crystal; symmetry; system; functional; remark; result; experiment
RuIrNi2Al4; R-3m; -; DFT-r2SCAN; doubtful: it includes the strain energy of another functional's geometry; formation energy -0.79 eV/atom; -
ordered MgS0.75Te0.25; Pm; uniaxial strain ε = +2.25% along [010]; DFT-PBEsol; -; electron effective mass 0.23 m_e; -
PtBiSb; R3; -1.5% biaxial strain in the (0001) plane; DFT-PBE; -; "density of states within about 0.4 eV of the Fermi level 0.277 states/eV per atom; energy relative to the unstrained cell 4.418 meV/atom; mean in-plane stress, positive in tension -2.046 GPa"; -
B4Ge; R-3m; -; DFT (LDA); -; density of states within about 0.4 eV of the Fermi level 0.043 states/eV per atom; -
AlPO4 (aluminum phosphate); I-4; -2.25% biaxial strain parallel to (001); optB88-vdW; -; computed smallest direct gap 5.849 eV; -
zinc blende cadmium selenide; -; -; AM05; -; bulk modulus 49 GPa; CdSe (wurtzite, P63mc): bulk modulus = 53.7 GPa
NiZnSe2; R-3m; -; DFT-PBE; without LO-TO splitting; highest zone-center phonon 195 cm-1; -
PbO (lead(II) oxide); Pmn2_1; with the lattice vectors of SnO; DFT (LDA); -; lowest optical phonon at the zone centre (negative if imaginary) 67.08 cm⁻¹; -